Computed values

Crystal  Space group  Theory  Shear modulus [GPa]  Young's modulus [GPa]  Poisson ratio  Density [g/cm³]  Hydrostatic bulk modulus [GPa]  Universal anisotropy index
La<sub>2</sub>RhPt<sub>7</sub>P  Amm2, no. 38  r2SCAN  64.7  173  0.34  14.6  176  0.16